Calculated properties

| compound | symmetry | method | L* value | CIELAB a* (+ red, − green) | CIELAB b* | chroma in the CIE L*a*b* colour space |
|---|---|---|---|---|---|---|
| Ru2 Sn3 | Pcca, #54 | DFT (r2SCAN) | 75 | 0.00 | 2 | 2 |
| Ac2Au4ZnSi3 | P-4m2 | DFT (r2SCAN) | 75 | 0.00 | -2 | 2 |